Simulation summary

| crystal | symmetry | system | method | remark | result |
|---|---|---|---|---|---|
| InTi3N | Pm-3m, cubic | Ge incorporated on the In sublattice, 1 in 8 | DFT-LDA | - | computed highest occupied to lowest unoccupied eigenvalue gap 0.000 eV |
| HgCs4P2 | R-3m, rhombohedral | - | SevenNet-l3i5 (machine-learned potential) | - | elastic modulus C44 4.40 GPa; polycrystalline Poisson's ratio ν (Hill average) 0.316; longitudinal wave velocity of the polycrystalline aggregate 1.925 km s⁻¹; aggregate shear-wave velocity VS 0.998 km s⁻¹; Debye temperature from elastic wave velocities 91.49 K |
| BiTi5Mg3O15 | P1, triclinic | middle pair | DFT (PBEsol) | doubtful: the cell, or its vacuum, may be too small for this result | defect pairing energy (negative when pairing is favourable) -0.284 eV |
| La2UO6(11-20) surface | P-3m1, trigonal | 7.8 Å film | BLYP | - | computed bandgap 1.61 eV |
| Al3CuFe2 | P4/mmm, tetragonal | - | PBEsol+DMFT | - | maximum long-time d-shell magnetic moment in the paramagnetic phase 0.348 Bohr magnetons; max. d-shell μ_inst 1.641 Bohr magnetons; quasiparticle mass enhancement 1.456 |
| Ga4In2Te5Se | - | As incorporated on the Te sublattice (site 3 of 5) in a sheet, 1 in 15 | DFT (PBEsol) | - | computed widest DOS gap near the Fermi level EF 1.208 eV; computed highest occupied to lowest unoccupied eigenvalue gap 0.000 eV |
| TiAlBr2Cl4 | P-1 | - | hybrid DFT (HSE06) | - | largest atomic spin magnetic moment 0.885 Bohr magnetons |
| CuS2C2O6F6 | P-1, triclinic | - | HISS | - | largest atomic spin magnetic moment 0.851 Bohr magnetons |